4H-SiC (P63mc) with B on 0.781% of the Si sites (3.8×10²⁰ cm⁻³), periodic array of neutral dopants, site beside 4 C (hexagonal), at the undoped r2SCAN lattice, site symmetry 3m, no spin-orbit coupling; r2SCAN meta-GGA (remark: not checked against measurements; another form is close in energy, and other methods may prefer it); Fermi level below the valence band edge (undoped host with as many holes in jellium) 0.085 eV
α-stannous oxide [P4/nmm], P interstitial; r²SCAN+rVV10; distance from the P atom to its nearest neighbour, Sn (charge -1) 2.31 Å
monoclinic zirconium dioxide, vacancy-H pair (V(O)–H(i)), charge -2, spin 1/2, on the O site with 4 Zr at a mean 2.21 Å, about C1 symmetry, nucleus: Zr with 6 O at 2.11 to 2.29 Å, with the most spin; r²SCAN on HSE06 geometries; net spin on the atom (in its Voronoi cell) 0.250 electrons
non-crystalline In–Ga–Zn oxide with [In]:[Ga]:[Zn] = 2:1:2, O atom (neighbours Ga at 1.84 Å (which has 3 O), In at 2.12 Å (4 O), In at 2.24 Å (6 O); 3.06 Å from the defect) at an O vacancy (charge +1; the missing O was bonded to 2 In, 1 Ga and 1 Zn; nearest metals Ga at 1.8 Å, Zn at 1.9 Å, In at 2.7 Å, In at 2.8 Å and Zn at 3.3 Å); LAK on r²SCAN geometries (remark: a learned potential made the glass; this form is never the stable one in HSE06); net s spin on the atom (in its PAW sphere) 0.005 electrons; net p spin on the atom (in its PAW sphere) 0.057 electrons
initially bare AlN(10-10), after adsorbing 2.2 HBr per nm², 0.93 nm² cell; r²SCAN+rVV10; mean Bader charge (added Br bonded to 1 Al) -0.81 e; mean Br-Al bond length (added Br bonded to 1 Al) 2.314 Å
4H-silicon carbide [P63mc], Ga on the C site, on the 2b site with 4 Si neighbours at a mean 1.88 Å, with the pure elements as reservoirs; rev-vdW-DF2 with HSE06 band edges (remark: not converged with the cell's size; not checked against measurements); formation energy with Fermi level in mid gap 6.40 eV; most stable charge with Fermi level in mid gap 0.00 e
ordered In0.75Al0.25As [P-43m], C interstitial, an ordered alloy; r²SCAN+rVV10 (remark: the spin is unsure; a lower state may be missing); unpaired electrons (charge +2) 0.0; unpaired electrons (charge +1) 1; unpaired electrons (charge 0) 2; local moment on the C atom (charge +1, in its PAW sphere) 0.34 μB; local moment on the C atom (charge 0, in its PAW sphere) 0.51 μB
CH2CCH/Ru(0001); rev-vdW-DF2; shortest bond from adsorbate C to surface Ru 2.14 Å; longest C-H bond length within the adsorbate 1.10 Å; longest C-C bond length within the adsorbate 1.43 Å
clean Si(001)-2×1, reaction H2O(g) → OH* + H* (dissociative adsorption; OH goes to the Si atom and H to the Ge atom) at neighbouring atoms of two dimers in one row (bare Si and bare Ge), 2.36 nm² cell; transition-state theory on rev-vdW-DF2//r²SCAN+rVV10 (remark: r2SCAN+rVV10 missed its lab check on barriers; the adsorbed state is at another site; the path was followed in a higher electronic state); log10 of the rate constant of crossing the barrier in s⁻¹ (from the adsorbed state, 400 °C) 9.5; log10 of the rate constant of crossing the barrier in s⁻¹ (from the adsorbed state, 600 °C) 10.1; log10 of the rate constant of crossing the barrier in s⁻¹ (from the adsorbed state, 800 °C) 10.5; log10 of the rate constant of crossing the barrier in s⁻¹ (from the adsorbed state, 1000 °C) 10.8
amorphous SiO2 with a surface OH density of 4.1 nm⁻², surface O atom (bonded to Si, and to Si of the adsorbate; 0.4 Å below the adsorbate-free surface's top heavy atom; one of 2 alike) beside the adsorbed product of the step O-H* + O-SiPh(OMe)2* → (O)2SiPh(OMe)* + MeOH (earlier: SiPh(OMe)3 binds at O-H and loses OMe as MeOH), coverage 0.69 per nm²; HSE06 ΔSCF on r²SCAN+rVV10 geometries (remark: its lab check passed, but had no case like this; one small patch, and a learned potential made the glass; the surface is metastable, as it has a lower form; the product may have lower forms); core-level O 1s binding energy (from the vacuum level of the adsorbate-free surface, calibrated to one measured line) 538.11 eV; core-level O 1s binding-energy shift (relative to the substrate's own line) -0.06 eV
neutral Sc atom interacting with a second neutral Sc atom in vacuum, lowest electronic state found, spin-unrestricted; scalar-relativistic r²SCAN; net number of unpaired spins (2 Å apart) 4; net number of unpaired spins (2.2 Å apart) 4
one Bi atom on free-standing monolayer 1H-MoTe2 with one Te vacancy in the upper face; rev-vdW-DF2 on r²SCAN+rVV10 geometries (remark: not checked against measurements); barrier to pass through the sheet from where it lands (from above) 5.49 eV; barrier to pass through the sheet from where it lands (from below) 2.03 eV
reaction MoCp(CO)2* → Mo(CO)2* + (Cp)* on Mo(111); RPBE//rev-vdW-DF2 (remark: DFT didn't follow the whole path); activation barrier from the adsorbed reactant 1.01 eV
gaseous S2F10⁻, doublet, anion of: disulfur decafluoride; ωB97X-D3(BJ); least positive Hirshfeld charge on one F atom -0.20 e; most positive Hirshfeld charge on one F atom -0.14 e; Hirshfeld charge on each S atom 0.42 e; lowest Hirshfeld spin population on one F atom 0.00; highest Hirshfeld spin population on one F atom 0.07; Hirshfeld spin population on each S atom 0.22
Langmuir–Hinshelwood step cyclo[CCCH2CH2CCHCH2CH2](a) + O(a) → cyclo[CCCH2CH2CCCH2CH2](a) + OH(a) over Ir(211); harmonic transition-state theory on r²SCAN+rVV10//rev-vdW-DF2 (remark: the same calculation in rev-vdW-DF2 missed its lab check on barriers; a much lower path may exist); log10 of the forward rate constant in s⁻¹ (200 °C, per site at unit coverages) -8.8; log10 of the forward rate constant in s⁻¹ (300 °C, per site at unit coverages) -5.0; log10 of the forward rate constant in s⁻¹ (400 °C, per site at unit coverages) -2.3; log10 of the backward rate constant in s⁻¹ (300 °C, per site at unit coverages) -3.5
amorphous InGaZnO4, O atom (bonded to 1 In, 1 Ga and 1 Zn; 3.09 Å from the defect) at interstitial H (charge +1; as a hydroxyl; nearest metals Zn at 2.3 Å, Ga at 2.4 Å, Zn at 2.8 Å, In at 3.0 Å and Ga at 3.1 Å); r2SCAN meta-GGA (remark: not checked against measurements; a learned potential made the glass; the structure isn't a minimum in HSE06; includes a lasting rearrangement of the glass; without the cell's charged background, about 0.2 eV higher per unit of positive charge; with the core hole its sign may differ); initial-state O 1s binding-energy shift (relative to its element's mean in the defect-free film) 0.07 eV; initial-state O 1s binding-energy shift (relative to the same atom without the defect) 0.14 eV